{"compound": "Cu2HgSnS2Se2", "space_group": "#42", "method": "PBEsol", "bulk modulus B [GPa]": 68}
{"compound": "Cd2GeSiAs4", "space_group": "#82", "system": "at 3 GPa", "method": "DD-r²SCANH", "calculated minimum vertical band gap [eV]": 1.235}
{"compound": "K2Sn2Se5S", "space_group": "P1", "method": "r²SCAN+D3(BJ)", "hole effective mass (harmonic mean over directions) [m_0]": 1.269, "enthalpy of mixing ΔH_mix from the P-1 end members KSnS3 and KSnSe3 [meV/atom]": 9.947}
{"compound": "Al3NPAs", "space_group": "#44", "system": "-0.5% uniaxial strain along [010]", "method": "PET-OMat-S (machine-learned potential)", "average volume per atom [Å³ per atom]": 17.4}